With rev-vdW-DF2, we obtain for Mo(CH2CHCH2)(CH2CHCH) on the (110) surface of molybdenum (remark: some starts fell apart, so it may be short-lived) a shortest bond from adsorbate Mo to surface Mo of 2.47 Å, a shortest bond from adsorbate C to surface Mo of 2.22 Å, a shortest bond from adsorbate H to surface Mo of 2.10 Å, a longest Mo-C bond length within the adsorbate of 2.37 Å, a longest C-C bond length within the adsorbate of 1.50 Å and a longest C-H bond length within the adsorbate of 1.16 Å.